Computed values

Calculations on interstitial H near the HfO2/Ge(001) interface (1.2 Å into the Ge from interface 2, the lower (001) face of Ge against HfO2, bonded to 1 O at charge +1, bonded to 1 O at charge -1) with HSE06 hybrid DFT (remark: one site in one model; a metastable level; includes a wider rearrangement of the stack; the H stays a proton, with its electrons on the stack's own atoms; its depth differs with its charge; this method missed its lab check; includes rebonding) yield a vertical level above valence band of Ge (charge 0 to -1) of 0.76 eV, a relaxation energy after the vertical transition (charge 0 to -1) of 0.51 eV, a vertical level above valence band of Ge (charge -1 to 0) of 0.14 eV, a relaxation energy after the vertical transition (charge -1 to 0) of 0.11 eV and a mass-weighted displacement ΔQ between the charge states (0/-1) of 7.9 amu^½ Å. With HSE06 hybrid DFT, we obtain for near-interface O vacancy in GeO2/Ge(111) (2-coordinated site (all Ge) in amorphous GeO2, 3.6 Å away from interface 1) (remark: one site in one model; one charge is only metastable; this method missed its lab check) a vertical level above valence band of Ge (charge -2 to -1) of -0.07 eV, a relaxation energy after the vertical transition (charge -2 to -1) of 1.26 eV and a mass-weighted displacement ΔQ between the charge states (-1/-2) of 14.9 amu^½ Å.